Simulation summary

formula	space group	system	functional	remark	result	measured
ZrGeO4	I-4m2	-	HSE06	-	computed lowest direct band-gap energy E_dir 4.843 eV	-
monoclinic W₂Mo₂S₇Se	Pm, monoclinic	(001) in-plane biaxial strain of -1.5%	GFN1-xTB (tight binding)	doubtful: it relaxed to a cell whose proportions differ from the given one's by over 8%	volume per atom 17.0 Å³ per atom	-
cubic V-Co-Sn compound VCo₂Sn	Fm3̄m, cubic	-	LDA	-	magnetization M 0.75 Bohr magnetons per atom	saturation moment per atom 0.3 μB (L2_1)
monoclinic NbWSi₄ (niobium tungsten silicide)	C2/m, monoclinic	-	PET-OMat-S (machine-learned potential)	-	volume per atom 14.2 Å³ per atom	-